We ran LAK on r2SCAN geometries on an In atom (bonded to 5 O; 2.76 Å from the defect) at interstitial H (charge -1; as a hydroxyl; nearest metals In at 2.5 Å, Zn at 2.6 Å, In at 2.8 Å, Zn at 2.8 Å and Zn at 2.8 Å) in amorphous InGaZnO4 of low density (4.75 g/cm³) (remark: such values missed their lab check, which had only other elements; a learned potential made the glass; metals trap two of the electrons, and in HSE06 such forms are almost never as stable as charge +1; includes a lasting rearrangement of the glass) and found that its ¹¹⁵In nuclear quadrupole coupling constant (C_Q) is -204 MHz.